Si(100) (2×1) reconstructed surface with every dimer atom capped by one H, reaction Si-H* + Hf(NEtMe)4 → Si-Hf(NEtMe)3* + HNEtMe (Hf(NEtMe)4 = tetrakis(ethylmethylamido)hafnium), lateral cell area: 1.18 nm² by ωB97M-V//r²SCAN+rVV10 (remark: r2SCAN+rVV10 missed its lab check on barriers; crowded by its periodic images) → transition-state energy relative to the adsorbed state 0.85 eV, apparent barrier (transition state vs. separated reactants) -0.15 eV
monoclinic ZrO2 in P21/c, Cu migration by the interstitial mechanism, path: the lowest for long-range travel, charge +2 by DFT-HSE06 (remark: a rival form or path lies close; the supercell may bias an open shell's anisotropy; not checked against measurements) → rate of change of the diffusion barrier with equibiaxial tensile strain in the (001) plane -90 meV/%, strain derivative of the migration barrier for uniaxial stress along [100] (tensile strain positive) 33 meV/%
a-InGaZnO$_4$ (cooling rate 270 K/ps), In atom (with a share of the trapped electrons; neighbours O at 2.10, 2.16 and 2.25 Å; nearest metal In at 2.81 Å; 2.71 Å from the defect) at interstitial H (charge -1; as a hydroxyl; nearest metals Zn at 2.4 Å, Zn at 2.5 Å, In at 2.7 Å, In at 2.8 Å and Ga at 3.2 Å) by HSE06 on r²SCAN geometries (remark: such values missed their lab check, which had only other elements; a learned potential made the glass; metals trap two of the electrons, and in HSE06 such forms are almost never as stable as charge +1) → C_Q(¹¹⁵In) -393 MHz, electric field gradient asymmetry parameter 0.62
monoclinic hafnium oxide, N$_\text{O}$-Sr$_\text{Hf}$, charge -1, at a 3-fold site of O, C1 symmetry, atom: the defect's N, with 1 O, 3 Hf and 1 Sr as neighbours by DFT-r2SCAN → ω$_E$ (stiffest axis, all other atoms clamped) 789 cm-1, single-atom vibrational frequency along the axis of intermediate stiffness with all other atoms frozen 564 cm-1, lowest principal Einstein frequency of the atom with the rest of the lattice held fixed 322 cm-1
reaction Ni(tmeda)Cl2* → Ni(CH3N(CH3)CH2CHN(CH3)CH3)Cl2* + H* on Ni-terminated δ-Ni2Si(100) (axes b < a < c), tmeda: tetramethylethylenediamine by harmonic transition-state theory on RPBE//rev-vdW-DF2 (remark: may be bound too weakly, as this method favours another spin) → log10 k$_f$(200 °C) in s⁻¹ 5.7, log10 k$_f$(300 °C) in s⁻¹ 7.3, log10 k$_f$(400 °C) in s⁻¹ 8.4, log10 of the reverse rate constant in s⁻¹ at 300 °C, per site at unit coverages 3.5, log10 of the reactive sticking coefficient at 300 °C -3.3
clean Mo(110), Mo atom (in C5MoO5; bonded to 5 C, and to 2 Mo of the surface) of the adsorbed product of the step Mo(CO)6 → Mo(CO)5* + CO*, adsorbate coverage of 0.89 per nm² by r²SCAN on r²SCAN+rVV10 geometries (remark: the product may have lower forms) → net Bader charge of the molybdenum atom in the ground state 1.15 e, Bader charge of Mo with the core hole (hole charge included) 0.75 e, ΔN$_{Bader}$ of the adsorbate (core-hole state minus ground state, overestimates charge transfer) 1.04
Si–C cleavage reaction of Si(CH$_2$SiH$_3$)$_2$(OH)-CH$_2$SiH$_3$ (a cluster modeling SiC or SiCO) with HF in water, dissociative mechanism, 3 additional explicit waters, etchant concentration 1 mol/L by PBE0-D3(BJ)/SMD//B3LYP-D4 (remark: this method missed its lab check) → Gibbs free energy of association of the separated reactants into the reactant complex at 25 °C 14.5 kJ/mol, ΔG(TS1) vs. separated reactants (H transfer, 25 °C) 145.8 kJ/mol, free energy of INT1 (bond still intact) relative to isolated reactants at 25 °C 141.2 kJ/mol, G(INT2) − G(separated reactants) at 25 °C (bond cleaved, no new bond in its place) 114.4 kJ/mol, relative Gibbs energy of the post-reaction complex (25 °C, separated reactants as zero) -79.4 kJ/mol
aluminum antimonide (AlSb) in F$\bar{4}$3m, extrinsic Frank partial, b = 1/3⟨111⟩, line direction ⟨110⟩, stacking fault on (111), lowest-energy core structure found, dislocation dipole array with core separation 23 Å by DFT-r2SCAN (remark: not checked against measurements) → lower end of the bond-angle range at the Al core 84 degrees, widest bond angle at the aluminum core 136 degrees, lowest Voronoi volume change per atom with respect to the bulk, Al core -10.3 %, max[(V$_{Voronoi}$ − V$_{bulk}$)/V$_{bulk}$] over atoms at the Al core 9.4 %
α-quartz silica, F$_\text{O}$, charge +1, C1 symmetry, atom: the defect's F, with 2 Si as neighbours by RPBE at r²SCAN's lattice → ω$_E$ (stiffest axis, all other atoms clamped) 502 cm-1
bulk Ge (Fd-3m) containing Bi_Ge defects at a site fraction of 1.85% (8.1×10²⁰ cm⁻³), periodic dopants in charge state q = 0, undoped lattice parameters from r2SCAN, w/o SOC, CB edge taken as E$_c$(L) by DFT-r2SCAN (remark: not checked against measurements; the sampled k-points may miss some valleys) → height of the Fermi level above the conduction band bottom 0.433 eV
clean Ru(0001), reaction SiH4 → SiH3* + H*, lateral cell area: 1.01 nm² by RPBE//r²SCAN+rVV10 (remark: not checked against measurements; other bonds change too) → energy of the adsorbed products relative to the separated reactants -2.18 eV
O at an interstitial site of the Σ5 (310)[001] symmetrical tilt boundary in CsCl-structured IrAl, area per solute atom of 0.85 nm² by DFT-r2SCAN (remark: not checked against measurements) → Rice-Wang change in cleavage work per impurity atom (negative when embrittling), impurity left in place on cleavage -0.07 eV, W$_{sep}$(segregated) − W$_{sep}$(clean), as-cleaved solute position -0.01 J/m², ΔE$_{seg}$,FS of an interstitial solute from bulk IrAl, no solute repositioning after cleavage (negative if bound) -3.29 eV
reaction Mo((CH3)3CN)(NH2)* → Mo((CH3)3CNH)(NH)* on Mo/N-terminated β-Mo2N(001) by harmonic transition-state theory on RPBE//rev-vdW-DF2 (remark: the program warned about an electronic state; a much lower path may exist) → log10 k$_f$(200 °C) in s⁻¹ -13.2, log10 k$_f$(300 °C) in s⁻¹ -8.6, log10 k$_f$(400 °C) in s⁻¹ -5.3
Li2PtH2 in Immm, r2SCAN structure, axes a < b < c by DFT-r2SCAN → areal ballistic conductance for transport normal to the (111) plane 0.360 ×10¹⁵ S/m²
the gas-phase insertion AlCl3 + SiF2 → Al(SiClF2)Cl2 by ωB97X-D3(BJ) → R_Al–Cl (reacting bond in reactant 1) 2.07 Å, Mayer bond order of the reacting Al-Cl bond in the first reactant 1.27, Hirshfeld charge of Al in the first reactant 0.54 e
metal–ferroelectric–metal stack (P4mm KNbO$_3$ (001) film, VN (001) electrodes, short-circuited), 17 cation planes thick, ending in NbO2, rock-salt VN strained to fit the film, abrupt single-domain model, planes counted from the interface that the polarization points away from by r²SCAN+rVV10 (remark: not checked against measurements) → g(E$_F$) for cation layer 7 0.17 per eV per cation, g(E$_F$) for cation layer 8 0.0026 per eV per cation, g(E$_F$) for cation layer 9 0.18 per eV per cation, g(E$_F$) for cation layer 10 0.0031 per eV per cation, g(E$_F$) for cation layer 11 0.24 per eV per cation, g(E$_F$) for cation layer 12 0.0040 per eV per cation